First-principles data

formula	space group	case	theory	remark	result	experiment
cubic cadmium monosulfide	F$\bar{4}$3m	$\mathrm{Zr_{Cd}}$ defect, on 1 of 16 sublattice sites	hybrid DFT (HSE06)	doubtful: the moment doesn't fit the electron count, so bands are partly filled on this k-mesh	theoretical largest spacing between adjacent energy levels near the Fermi level 2.241 eV; theoretical energy of the lowest unoccupied state relative to the highest occupied state 0.000 eV; cell spin magnetic moment 1.75 μ_B; highest spin magnetic moment among all atomic sites 1.019 μ_B	undoped CdS (sphalerite, F-43m): band gap 2.42 eV (298 K)
2H-zinc monoselenide	-	$\mathrm{Ta_{Zn}}$ defect, 12.5% Ta substitution	hybrid DFT (HSE06)	-	theoretical largest spacing between adjacent energy levels near the Fermi level 1.202 eV; cell spin magnetic moment 3 μ_B; highest spin magnetic moment among all atomic sites 1.571 μ_B	undoped ZnSe (wurtzite, P63mc): band gap 2.8 eV (300 K, direct)
Al$_3$Ga$_2$In$_2$Sb$_7$	P1	$\mathrm{Ga_{In}}^{×}$ defect (site 1 of 2), periodic cell with 28 atoms	GW (G0W0 from r²SCAN)	-	theoretical largest spacing between adjacent energy levels near the Fermi level 1.163 eV; theoretical energy of the lowest unoccupied state relative to the highest occupied state 1.163 eV	-
antifluorite Rb2O	Fm-3m	neutral O vacancy, 24-atom cell	DFT (LDA)	-	theoretical largest spacing between adjacent energy levels near the Fermi level 0.636 eV; theoretical energy of the lowest unoccupied state relative to the highest occupied state 0.493 eV	-